rev-vdW-DF2 run on trigonal Mg₂In₂Se₃Te₂ (space group No. 164) finished: E_f = -0.7 eV atom⁻¹
r2SCAN run on monoclinic SrPb₅Te₆ (space group No. 12) finished: mean atomic volume = 35 Å^3/atom
r2SCAN run on orthorhombic TiNbMo₁₄ (space group No. 65) finished: a = 6.329 Å, b-axis length = 8.956 Å, c = 8.928 Å, density = 9.740 g/cm³, nearest-neighbor distance averaged over all atoms = 2.722 Å, minimum distance from Ti to its nearest neighbors = 2.742 Å
r2SCAN+rVV10 run on triclinic C₁₀H₁₄FeN₄O₁₂ (space group No. 2), under 8 GPa finished: lowest ω_opt(Γ) (< 0 if imaginary) = 75.92 cm⁻¹
SevenNet-0 (machine-learned potential) run on Ru2CoNiAl4 (space group Immm) finished: E_f = -0.7 eV atom⁻¹
HSE06 run on MgZrHg (space group P4/nmm), on the lattice of MgZrZn finished: theoretical VBM–CBM gap = 0.0 eV
HSE06 run on TlNiAlF6 (space group P312), +1.2% biaxial strain in the (0001) plane finished: net magnetic moment μ = 0.2 μB per atom
PBEsol run on monoclinic KBrCl₆ (space group No. 12) (remark: doubtful) finished: electron effective mass = 0.53 m_e